Computed values

formula & space group & case & theory & remark & result \\
\hline
HgZn3SSe3 & Cm & - & DFT (r2SCAN) & - & conduction-band effective mass 0.10 mₑ \\
Pb3SnS4 & Cmmm & - & MACE-MPA-0 (machine-learned potential) & - & compression modulus 51 GPa \\
CaLa3Se4 & Cmmm & - & DFT-PBEsol & - & ΔE_f -2.01 eV/atom \\
monoclinic C₆H₂Cl₄ & No. 14 & - & DFT (LDA) & - & m_h* (harmonic average over directions) 2.528 mₑ \\
triclinic C₄H₂₀B₄I₂N₂O₆ & No. 2 & at a pressure of 3 GPa & rVV10 & - & Hill shear modulus 10.49 GPa; Hill-averaged Young's modulus 28.24 GPa; Poisson's ratio (Voigt–Reuss–Hill average) 0.347 \\
Mg2Y2MnS6 & C2/m & - & DFT (r2SCAN) & - & volume 21.2 Å³/atom \\
rhombohedral La₂Rh₃Hg & No. 166 & - & DFT (LDA) & - & near-Fermi-level density of states (DOS, window half-width ≈ 0.2 eV) 0.702 states/eV per atom \\
monoclinic SeBr₃ & No. 8 & - & rev-vdW-DF2 & doubtful & conduction-band effective mass 1.54 mₑ \\